When Mg on a lattice site (MgRu) in hexagonal ruthenium [P63/mmc, no. 194] (96-site supercell) is calculated with DFT-r2SCAN, the intermediate principal value of the double-force tensor is 3.5 eV and the highest eigenvalue of the force-dipole tensor is 8.2 eV.